- Br8 Ca1 Sn3 (R-3m): r²SCAN+rVV10 electron DOS effective mass 1.0 m_0, 300 K effective density of conduction-band states N<sub>C</sub> 2.5e+19 per cm³, spacing of the two lowest CBs 0.55 eV, hole effective mass m<sub>h</sub>* 1.2 m_0, density of states effective mass of holes 3.0 m_0, N<sub>v</sub> at 300 K 1.3e+20 per cm³
- Hg1 O6 Rh1 Te1 (C2/c): DFT-r2SCAN electron DOS effective mass 2.9 m_0, 300 K effective density of conduction-band states N<sub>C</sub> 1.2e+20 per cm³, gap to the next-higher conduction band in the same spin channel 0.00 eV, absolute energy difference between the majority- and minority-spin conduction band edges 0.94 eV, hole effective mass m<sub>h</sub>* 1.4 m_0, density of states effective mass of holes 2.2 m_0
- Ra3 S8 V2 (R-3m): r²SCAN+rVV10 electron DOS effective mass 4.9 m_0, 300 K effective density of conduction-band states N<sub>C</sub> 2.7e+20 per cm³, spacing of the two lowest CBs 0.17 eV, hole effective mass m<sub>h</sub>* 1.1 m_0, density of states effective mass of holes 3.1 m_0, N<sub>v</sub> at 300 K 1.4e+20 per cm³
- Cu1 Gd2 K1 Se4 (Cmcm): r²SCAN+rVV10 electron DOS effective mass 1.1 m_0, 300 K effective density of conduction-band states N<sub>C</sub> 3e+19 per cm³, gap to the next-higher conduction band in the same spin channel 0.00 eV, hole effective mass m<sub>h</sub>* 0.82 m_0, density of states effective mass of holes 1.1 m_0, N<sub>v</sub> at 300 K 2.9e+19 per cm³
- Ho2 Rb3 Sm1 Te6 (C2/m): r²SCAN+rVV10 electron DOS effective mass 1.3 m_0, 300 K effective density of conduction-band states N<sub>C</sub> 3.8e+19 per cm³, spacing of the two lowest CBs 0.20 eV, hole effective mass m<sub>h</sub>* 0.52 m_0, density of states effective mass of holes 1.0 m_0, N<sub>v</sub> at 300 K 2.7e+19 per cm³
- Ag2 Ca1 Ce1 Cl8 (P2/m): r²SCAN+rVV10 electron DOS effective mass 33 m_0, 300 K effective density of conduction-band states N<sub>C</sub> 4.8e+21 per cm³, spacing of the two lowest CBs 0.08 eV, hole effective mass m<sub>h</sub>* 3.1 m_0, density of states effective mass of holes 6.9 m_0, N<sub>v</sub> at 300 K 4.5e+20 per cm³
- Nb2 O9 Sr4 (P-1): DFT-r2SCAN electron DOS effective mass 2.2 m_0, 300 K effective density of conduction-band states N<sub>C</sub> 8.4e+19 per cm³, spacing of the two lowest CBs 0.30 eV, hole effective mass m<sub>h</sub>* 20 m_0, density of states effective mass of holes 11 m_0, N<sub>v</sub> at 300 K 9.7e+20 per cm³
- Na1 S2 Ta1 (P6<sub>3</sub>/mmc): DFT-r2SCAN electron DOS effective mass 1.9 m_0, 300 K effective density of conduction-band states N<sub>C</sub> 6.5e+19 per cm³, spacing of the two lowest CBs 0.71 eV, hole effective mass m<sub>h</sub>* 0.62 m_0, density of states effective mass of holes 0.64 m_0, N<sub>v</sub> at 300 K 1.3e+19 per cm³
- C<sub>14</sub>H<sub>14</sub>CdN<sub>4</sub>O<sub>4</sub> (Iba2): r²SCAN+rVV10 electron DOS effective mass 8.1 m_0, 300 K effective density of conduction-band states N<sub>C</sub> 5.8e+20 per cm³, spacing of the two lowest CBs 0.00 eV, hole effective mass m<sub>h</sub>* 3.5 m_0, density of states effective mass of holes 6.9 m_0, N<sub>v</sub> at 300 K 4.5e+20 per cm³
- Cl6 Pu1 Sr1 Tl1 (P-31c): r²SCAN+rVV10 electron DOS effective mass 17 m_0, 300 K effective density of conduction-band states N<sub>C</sub> 1.7e+21 per cm³, gap to the next-higher conduction band in the same spin channel 0.00 eV, absolute energy difference between the majority- and minority-spin conduction band edges 1.63 eV, density of states effective mass of holes 24 m_0, N<sub>v</sub> at 300 K 2.9e+21 per cm³
- Sr6N3ClF2 (P-3m1): DFT-r2SCAN electron DOS effective mass 0.43 m_0, 300 K effective density of conduction-band states N<sub>C</sub> 7e+18 per cm³, spacing of the two lowest CBs 0.38 eV, hole effective mass m<sub>h</sub>* 9.1 m_0, density of states effective mass of holes 18 m_0, N<sub>v</sub> at 300 K 2e+21 per cm³
- Ba2 Sn1 (Pnma): DFT-r2SCAN electron DOS effective mass 0.33 m_0, 300 K effective density of conduction-band states N<sub>C</sub> 4.7e+18 per cm³, spacing of the two lowest CBs 0.53 eV, hole effective mass m<sub>h</sub>* 0.36 m_0, density of states effective mass of holes 0.54 m_0, N<sub>v</sub> at 300 K 1e+19 per cm³
- Br3 Eu1 Tl1 (Cmcm): r²SCAN+rVV10 electron DOS effective mass 0.30 m_0, 300 K effective density of conduction-band states N<sub>C</sub> 4e+18 per cm³, gap to the next-higher conduction band in the same spin channel 0.57 eV, absolute energy difference between the majority- and minority-spin conduction band edges 0.20 eV, hole effective mass m<sub>h</sub>* 30 m_0, density of states effective mass of holes 25 m_0
- Ag2 As2 K1 Rb3 (Pm): r²SCAN+rVV10 electron DOS effective mass 0.53 m_0, 300 K effective density of conduction-band states N<sub>C</sub> 9.7e+18 per cm³, spacing of the two lowest CBs 0.11 eV, hole effective mass m<sub>h</sub>* 4.0 m_0, density of states effective mass of holes 7.5 m_0, N<sub>v</sub> at 300 K 5.2e+20 per cm³
- Cl6 Cs2 Li1 Pu1 (Fm-3m): r²SCAN+rVV10 electron DOS effective mass 10 m_0, 300 K effective density of conduction-band states N<sub>C</sub> 8.1e+20 per cm³, gap to the next-higher conduction band in the same spin channel 0.00 eV, absolute energy difference between the majority- and minority-spin conduction band edges 1.65 eV, density of states effective mass of holes 25 m_0, N<sub>v</sub> at 300 K 3.2e+21 per cm³
- Am1 Au1 Br6 (C2/m): r²SCAN+rVV10 electron DOS effective mass 6.5 m_0, 300 K effective density of conduction-band states N<sub>C</sub> 4.1e+20 per cm³, gap to the next-higher conduction band in the same spin channel 0.03 eV, hole effective mass m<sub>h</sub>* 14 m_0, density of states effective mass of holes 7.6 m_0, N<sub>v</sub> at 300 K 5.3e+20 per cm³
- Ca1 F6 Fe1 Sn1 (P4<sub>2</sub>nm): r²SCAN+U electron DOS effective mass 2.7 m_0, 300 K effective density of conduction-band states N<sub>C</sub> 1.1e+20 per cm³, gap to the next-higher conduction band in the same spin channel 0.00 eV, absolute energy difference between the majority- and minority-spin conduction band edges 0.02 eV, hole effective mass m<sub>h</sub>* 17 m_0, density of states effective mass of holes 8.1 m_0
- La3GaTe6 (Cmc21): r²SCAN+rVV10 electron DOS effective mass 1.1 m_0, 300 K effective density of conduction-band states N<sub>C</sub> 3e+19 per cm³, spacing of the two lowest CBs 0.17 eV, hole effective mass m<sub>h</sub>* 0.58 m_0, density of states effective mass of holes 0.89 m_0, N<sub>v</sub> at 300 K 2.1e+19 per cm³
- PaBrCl3 (C2/m): r²SCAN+rVV10 electron DOS effective mass 13 m_0, 300 K effective density of conduction-band states N<sub>C</sub> 1.1e+21 per cm³, gap to the next-higher conduction band in the same spin channel 0.09 eV, density of states effective mass of holes 24 m_0, N<sub>v</sub> at 300 K 2.9e+21 per cm³, energy offset ΔE to the next same-spin valence band 1.86 eV
- K2 O8 P2 Pt1 (P-3): DFT-r2SCAN electron DOS effective mass 34 m_0, 300 K effective density of conduction-band states N<sub>C</sub> 4.9e+21 per cm³, spacing of the two lowest CBs 0.00 eV, hole effective mass m<sub>h</sub>* 11 m_0, density of states effective mass of holes 18 m_0, N<sub>v</sub> at 300 K 2e+21 per cm³
- B1 O7 P1 Zn3 (Cm): DFT-r2SCAN electron DOS effective mass 0.45 m_0, 300 K effective density of conduction-band states N<sub>C</sub> 7.5e+18 per cm³, spacing of the two lowest CBs 2.33 eV, hole effective mass m<sub>h</sub>* 2.3 m_0, density of states effective mass of holes 4.5 m_0, N<sub>v</sub> at 300 K 2.4e+20 per cm³
- C16H15CdClN2O2S (P-1): r²SCAN+rVV10 electron DOS effective mass 7.4 m_0, 300 K effective density of conduction-band states N<sub>C</sub> 5e+20 per cm³, spacing of the two lowest CBs 0.07 eV, hole effective mass m<sub>h</sub>* 6.7 m_0, density of states effective mass of holes 5.5 m_0, N<sub>v</sub> at 300 K 3.2e+20 per cm³
- Cl4 F2 Pb1 Rb2 (C2/m): r²SCAN+rVV10 electron DOS effective mass 1.3 m_0, 300 K effective density of conduction-band states N<sub>C</sub> 3.6e+19 per cm³, spacing of the two lowest CBs 4.61 eV, hole effective mass m<sub>h</sub>* 1.8 m_0, density of states effective mass of holes 4.5 m_0, N<sub>v</sub> at 300 K 2.4e+20 per cm³
- Cs2 N12 Pd1 (P2<sub>1</sub>/c): DFT-r2SCAN electron DOS effective mass 8.6 m_0, 300 K effective density of conduction-band states N<sub>C</sub> 6.3e+20 per cm³, spacing of the two lowest CBs 0.00 eV, hole effective mass m<sub>h</sub>* 9.6 m_0, density of states effective mass of holes 14 m_0, N<sub>v</sub> at 300 K 1.3e+21 per cm³
- K3 Np2 Rb1 Se6 (C2/m): r²SCAN+rVV10 electron DOS effective mass 17 m_0, 300 K effective density of conduction-band states N<sub>C</sub> 1.7e+21 per cm³, gap to the next-higher conduction band in the same spin channel 0.09 eV, hole effective mass m<sub>h</sub>* 1.9 m_0, density of states effective mass of holes 2.5 m_0, N<sub>v</sub> at 300 K 1e+20 per cm³
- I1 O7 P1 Pb2 (P2<sub>1</sub>/c): DFT-r2SCAN electron DOS effective mass 2.6 m_0, 300 K effective density of conduction-band states N<sub>C</sub> 1.1e+20 per cm³, spacing of the two lowest CBs 0.00 eV, hole effective mass m<sub>h</sub>* 4.2 m_0, density of states effective mass of holes 8.7 m_0, N<sub>v</sub> at 300 K 6.4e+20 per cm³
- CsNaV2O6 (C2/c): DFT-r2SCAN electron DOS effective mass 5.6 m_0, 300 K effective density of conduction-band states N<sub>C</sub> 3.3e+20 per cm³, spacing of the two lowest CBs 0.01 eV, hole effective mass m<sub>h</sub>* 14 m_0, density of states effective mass of holes 13 m_0, N<sub>v</sub> at 300 K 1.2e+21 per cm³
- Ce1 K2 O8 P2 (P2<sub>1</sub>/c): DFT-r2SCAN electron DOS effective mass 44 m_0, 300 K effective density of conduction-band states N<sub>C</sub> 7.3e+21 per cm³, spacing of the two lowest CBs 0.00 eV, hole effective mass m<sub>h</sub>* 17 m_0, density of states effective mass of holes 17 m_0, N<sub>v</sub> at 300 K 1.7e+21 per cm³
- Br1 Cl3 Cs2 Hg1 (Immm): r²SCAN+rVV10 electron DOS effective mass 0.65 m_0, 300 K effective density of conduction-band states N<sub>C</sub> 1.3e+19 per cm³, spacing of the two lowest CBs 3.17 eV, hole effective mass m<sub>h</sub>* 0.53 m_0, density of states effective mass of holes 1.4 m_0, N<sub>v</sub> at 300 K 4.4e+19 per cm³
- Sc2Te3 (C2/m): r²SCAN+rVV10 electron DOS effective mass 0.79 m_0, 300 K effective density of conduction-band states N<sub>C</sub> 1.8e+19 per cm³, spacing of the two lowest CBs 0.48 eV, hole effective mass m<sub>h</sub>* 0.31 m_0, density of states effective mass of holes 0.46 m_0, N<sub>v</sub> at 300 K 7.8e+18 per cm³
- LiCmSe<sub>2</sub> (I4<sub>1</sub>/amd): DFT-r2SCAN electron DOS effective mass 1.5 m_0, 300 K effective density of conduction-band states N<sub>C</sub> 4.7e+19 per cm³, gap to the next-higher conduction band in the same spin channel 0.01 eV, hole effective mass m<sub>h</sub>* 0.95 m_0, density of states effective mass of holes 1.6 m_0, N<sub>v</sub> at 300 K 5e+19 per cm³
- Ba1 Ca1 Fe1 N2 (C2/m): DFT-r2SCAN electron DOS effective mass 5.2 m_0, 300 K effective density of conduction-band states N<sub>C</sub> 3e+20 per cm³, gap to the next-higher conduction band in the same spin channel 0.00 eV, hole effective mass m<sub>h</sub>* 7.0 m_0, density of states effective mass of holes 9.4 m_0, N<sub>v</sub> at 300 K 7.2e+20 per cm³